## tetragonal lithium strontium silver oxide (LiSr2AgO4) (P4/mmm)
vdW-DF2 results
calculated band gap: 0.37 eV

## monoclinic Hf2SnSe4Te2 (C2/m), on the lattice of Hf2TiSe4Te2
HSE06+D3(BJ) results
calculated band gap: 0.00 eV

## orthorhombic InAl7N2P6 (Pmm2), +2.4% uniaxial strain along [010], other dimensions held
PBEsol results
calculated band gap: 0.00 eV

## beta-O (R-3m), -2% biaxial strain in the (0001) plane
rVV10 results
calculated band gap: 1.04 eV

## C4H4N8O2 (P21/c), at 3 GPa
HSE06+D3(BJ) results
calculated band gap: 3.33 eV

## orthorhombic Rb2I3BrF2 (Amm2), Amm2 order with 0% unlike pairs
PBE0-1/3+SOC results
calculated band gap: 3.18 eV

## rhombohedral Al5NAs2Sb2 (R3m)
r2SCAN+D4 results
calculated band gap: 0.00 eV

## hexagonal YSiGe (P-6m2), P-6m2 order with 100% unlike pairs
HSE06 results
calculated band gap: 0.00 eV